When Sr3In(BO3)3 (R-3) (at 600 K) is calculated with r²SCAN, the lattice thermal conductivity (kL) is 1.2 W/m·K, the κ_lat without phonon-isotope scattering is 1.2 W/m·K, the lattice thermal conductivity κL for 100 nm grains is 1.1 W/m·K, the lattice component of thermal diffusivity is 0.40 mm²/s, the volumetric specific heat at constant volume is 2.91 MJ/(m³ K) and the specific-heat-weighted anharmonic phonon linewidth in percent of frequency is 6.9.
We ran r²SCAN on SrWN3 (P1) (at 600 kelvin) and found that its lattice thermal conductivity (kL) is 3.4 W/m·K, its κ_lat without phonon-isotope scattering is 3.4 W/m·K, its lattice thermal conductivity κL for 100 nm grains is 2.7 W/m·K, its lattice component of thermal diffusivity is 1.3 mm²/s, its volumetric specific heat at constant volume is 2.62 MJ/(m³ K) and its specific-heat-weighted anharmonic phonon linewidth in percent of frequency is 3.1.
We ran r²SCAN on CaAg2F8 (I422) (at 300 kelvin) and found that its lattice thermal conductivity (kL) is 1.5 W/m·K, its κ_lat without phonon-isotope scattering is 1.5 W/m·K, its lattice thermal conductivity κL for 100 nm grains is 1.3 W/m·K, its lattice component of thermal diffusivity is 0.62 mm²/s, its volumetric specific heat at constant volume is 2.41 MJ/(m³ K) and its specific-heat-weighted anharmonic phonon linewidth in percent of frequency is 4.3.
We ran r²SCAN+rVV10 on Sr3TeSe2 (P-3m1) (at 600 kelvin) and found that its κL along a is 3.6 W/m·K, its phonon thermal conductivity along b is 3.6 W/m·K and its phonon thermal conductivity parallel to c is 3.7 W/m·K.